DFT results

We ran DFT (r2SCAN) on Mo_Al at the Σ3 (111)[1-10] STGB in CsCl-type NiAl (solute swapped for an Al atom 1.8 Å from the plane of the boundary, one per 0.57 nm² of boundary area) (remark: not checked against measurements) and found that its segregation energy from a substitutional site in bulk NiAl (negative if bound) is -0.57 eV.